DFT results

CuZn$_2$Ga$_6$ (R3, no. 146); r2SCAN meta-GGA; unscreened plasma energy of free electrons 7.13 eV; least unscreened plasma energy over polarisations 6.98 eV; lowest plasmon 13.52 eV; plasmonic quality −ε1/ε2 at 633 nm 1.8; sunlight absorbed by an opaque piece 13 %; daylight through a 10 nm film 12 %
La$_6$NiRhIr$_2$ (R3, no. 146); r2SCAN meta-GGA; unscreened plasma energy of free electrons 2.29 eV; lowest plasmon 10.61 eV; sunlight absorbed by an opaque piece 47 %; daylight through a 10 nm film 27 %; width of hyperbolic range 0.00 eV; mean interband ε2 from 800 to 2500 nm 33
DyPtIn (P$\bar{6}$2m, no. 189); r2SCAN meta-GGA; unscreened plasma energy of free electrons 3.91 eV; least unscreened plasma energy over polarisations 3.15 eV; lowest plasmon 14.18 eV; sunlight absorbed by an opaque piece 46 %; daylight through a 10 nm film 25 %; width of hyperbolic range 0.00 eV
Mg3Sn5 (Cmmm); r2SCAN meta-GGA; unscreened plasma energy of free electrons 7.14 eV; least unscreened plasma energy over polarisations 6.38 eV; lowest plasmon 13.13 eV; plasmonic quality −ε1/ε2 at 633 nm 1.4; sunlight absorbed by an opaque piece 17 %; daylight through a 10 nm film 15 %
Pt$_5$Zn$_2$Al (Pbam, no. 55); r2SCAN meta-GGA; unscreened plasma energy of free electrons 3.98 eV; least unscreened plasma energy over polarisations 3.54 eV; lowest plasmon 18.26 eV; plasmonic quality −ε1/ε2 at 633 nm 0.47; sunlight absorbed by an opaque piece 35 %; daylight through a 10 nm film 20 %
Pd$_8$PtGe$_2$ (C2/m, no. 12); r2SCAN meta-GGA; unscreened plasma energy of free electrons 4.15 eV; least unscreened plasma energy over polarisations 3.55 eV; plasmonic quality −ε1/ε2 at 633 nm 0.47; sunlight absorbed by an opaque piece 34 %; daylight through a 10 nm film 26 %; width of hyperbolic range 0.00 eV
Sc3ZnGa2 (P-3m1); r2SCAN meta-GGA; unscreened plasma energy of free electrons 3.13 eV; least unscreened plasma energy over polarisations 3.04 eV; lowest plasmon 14.02 eV; sunlight absorbed by an opaque piece 45 %; daylight through a 10 nm film 20 %; width of hyperbolic range 0.00 eV
Y3SnSe2 (Immm); r²SCAN+rVV10; unscreened plasma energy of free electrons 3.86 eV; least unscreened plasma energy over polarisations 3.69 eV; lowest plasmon 15.82 eV; sunlight absorbed by an opaque piece 60 %; daylight through a 10 nm film 42 %; width of hyperbolic range 0.00 eV
FeRh$_4$AgGa$_2$ (P4/mmm, no. 123); r2SCAN meta-GGA; unscreened plasma energy of free electrons 4.53 eV; least unscreened plasma energy over polarisations 4.35 eV; lowest plasmon 16.95 eV; plasmonic quality −ε1/ε2 at 633 nm 0.01; sunlight absorbed by an opaque piece 42 %; daylight through a 10 nm film 18 %
Sc$_2$Ni$_2$In (P4/mbm, no. 127); r2SCAN meta-GGA; unscreened plasma energy of free electrons 3.54 eV; least unscreened plasma energy over polarisations 2.75 eV; lowest plasmon 13.64 eV; plasmonic quality −ε1/ε2 at 633 nm 0.18; sunlight absorbed by an opaque piece 38 %; daylight through a 10 nm film 26 %
ScIn$_2$Al (P4/mmm, no. 123); r2SCAN meta-GGA; unscreened plasma energy of free electrons 5.89 eV; least unscreened plasma energy over polarisations 5.70 eV; lowest plasmon 13.01 eV; plasmonic quality −ε1/ε2 at 633 nm 0.24; sunlight absorbed by an opaque piece 35 %; daylight through a 10 nm film 13 %
PdPt$_9$Sb$_2$ (P4/mmm, no. 123); r2SCAN meta-GGA; unscreened plasma energy of free electrons 3.26 eV; least unscreened plasma energy over polarisations 2.46 eV; lowest plasmon 23.27 eV; plasmonic quality −ε1/ε2 at 633 nm 0.18; sunlight absorbed by an opaque piece 36 %; daylight through a 10 nm film 16 %